First-principles data

At the HSE06 hybrid DFT level, PbF3 in Fm-3m, cubic shows a calculated bandgap of 3.49 eV. According to MACE-MPA-0 (machine-learned potential), Lu3YO8 in Cm, monoclinic (remark: without LO-TO splitting) has a top zone-centre optical mode of 888 1/cm. According to MACE-MPA-0 (machine-learned potential), BaLaAuTe3 in Cmcm has an incompressibility of 31 GPa. According to r2SCAN meta-GGA, Zn3CdS4 in Amm2, orthorhombic (+0.8% isotropic strain within the (001) plane) (remark: without LO-TO splitting) has a top zone-centre optical mode of 331 1/cm. According to AM05, Co5Mo in P-62m, hexagonal has a near-Fermi-level density of states (DOS, window half-width ≈ 0.2 eV) of 1.194 states/eV per atom, a spin polarization ratio near the Fermi energy of -18.45 % and a largest local magnetic moment (spin contribution) of 0.882 μB. At the r2SCAN meta-GGA level, InPt2F8 in C2/m, monoclinic (+2% isotropic strain within the (010) plane) shows a lattice constant a of 8.612 Å, a unit cell dimension b of 6.914 Å, a lattice parameter c of 5.903 Å, a theoretical density of 6.304 g/cm³, a nearest-neighbor distance averaged over all atoms of 1.983 Å and a minimum distance from Pt to its nearest neighbors of 1.932 Å. At the r2SCAN meta-GGA level, Ru2Ti in Fd-3m, cubic (in the unit cell of TiCo2) shows a near-Fermi-level density of states (DOS, window half-width ≈ 0.2 eV) of 0.926 states/eV per atom. At the MACE-MPA-0 (machine-learned potential) level, Ag3Zr2 in P4/nmm, tetragonal (remark: without LO-TO splitting) shows a top zone-centre optical mode of 188 1/cm.